## tetragonal intermetallic TaVSn (I4mm)
DFT (r2SCAN) results
formation enthalpy: -0.03 eV/atom